Calculated properties

PBE0-D3(BJ) run on gaseous [Sb(OMe)3]2 finished: molecular dipole moment = 0.02 D, energy of the highest occupied molecular orbital = -7.21 eV, calculated ε_LUMO − ε_HOMO = 6.41 eV, E_ZPVE = 661.3 kJ mol⁻¹, standard molar entropy S°_m(298 K) = 674 J/(mol K), harmonic frequency of the mode with the highest IR intensity = 489 cm^-1
ωB97M-V without VV10//ωB97X-D3(BJ) run on gaseous TaCl4(NHtBu), name: (tert-butylamido)tetrachlorotantalum finished: dipole moment μ = 4.45 D
ωB97X-D3(BJ) run on gaseous Hf(N(CH3)2)3(OSiH3) finished: μ = 1.68 D
ωB97X-D3(BJ) run on gaseous NiCl2 finished: μ = 0.01 D
PBE0-D3(BJ) run on gaseous TiF3 finished: molecular dipole moment = 0.00 D, energy of the highest occupied molecular orbital = -7.24 eV, calculated ε_LUMO − ε_HOMO = 4.79 eV, E_ZPVE = 15.9 kJ mol⁻¹, standard molar entropy S°_m(298 K) = 301 J/(mol K), harmonic frequency of the mode with the highest IR intensity = 767 cm^-1
PBE0-D3(BJ) run on gaseous [BBr3]2 finished: molecular dipole moment = 0.06 D, energy of the highest occupied molecular orbital = -8.24 eV, calculated ε_LUMO − ε_HOMO = 6.12 eV, E_ZPVE = 32.2 kJ mol⁻¹, standard molar entropy S°_m(298 K) = 510 J/(mol K), harmonic frequency of the mode with the highest IR intensity = 836 cm^-1
ωB97X-D3(BJ) run on gaseous IrCl3 finished: μ = 1.08 D
ωB97M-V without VV10//ωB97X-D3(BJ) run on gaseous Pd(allyl)(NH2), name: (allyl)(amido)palladium finished: dipole moment μ = 2.25 D
scalar-relativistic r2SCAN run on Kr + Pb system (two neutral atoms in free space), for the lowest state found, signed by the polarity of the lead end finished: permanent dipole moment (PDM) at R = 2.4 Å = -2.68 D, permanent dipole moment (PDM) at R = 2.6 Å = -2.13 D, permanent dipole moment (PDM) at R = 2.8 Å = -1.66 D, permanent dipole moment (PDM) at R = 3 Å = -1.28 D, permanent dipole moment (PDM) at R = 3.25 Å = -0.90 D
ωB97X-D3(BJ) run on gaseous Si(OH)3(NH2) finished: μ = 1.05 D
PBE0-D3(BJ) run on gaseous CH2Br2 finished: molecular dipole moment = 1.43 D, energy of the highest occupied molecular orbital = -8.15 eV, calculated ε_LUMO − ε_HOMO = 7.03 eV, E_ZPVE = 74.2 kJ mol⁻¹, standard molar entropy S°_m(298 K) = 293 J/(mol K), harmonic frequency of the mode with the highest IR intensity = 668 cm^-1
ωB97M-V without VV10//ωB97X-D3(BJ) run on gaseous GaMe2(NHtBu), name: (tert-butylamido)dimethylgallium finished: dipole moment μ = 0.25 D
ωB97M-V without VV10//ωB97X-D3(BJ) run on gaseous Zn(O2CH)2, name: bis(formato)zinc finished: dipole moment μ = 0.00 D
PBE0-D3(BJ) run on gaseous AsH2(NEtMe) finished: molecular dipole moment = 0.94 D, energy of the highest occupied molecular orbital = -6.36 eV, calculated ε_LUMO − ε_HOMO = 6.06 eV, E_ZPVE = 331.8 kJ mol⁻¹, standard molar entropy S°_m(298 K) = 361 J/(mol K), harmonic frequency of the mode with the highest IR intensity = 2073 cm^-1
ωB97M-V without VV10//ωB97X-D3(BJ) run on gaseous Mo(NtBu)H2, name: (tert-butylimido)dihydridomolybdenum finished: dipole moment μ = 2.00 D
PBE0-D3(BJ) run on gaseous GaI3 finished: molecular dipole moment = 0.00 D, energy of the highest occupied molecular orbital = -7.79 eV, calculated ε_LUMO − ε_HOMO = 5.17 eV, E_ZPVE = 5.7 kJ mol⁻¹, standard molar entropy S°_m(298 K) = 375 J/(mol K), harmonic frequency of the mode with the highest IR intensity = 287 cm^-1